Simulation summary

Q: What does DFT-r2SCAN give for Sc on Al's site in InAlP2 (space group P-4m2)?
A: The shortest Sc–P separation, defect charge 0 is 2.55 Å and the off-center displacement of Sc (charge state 0) is 0.01 Å.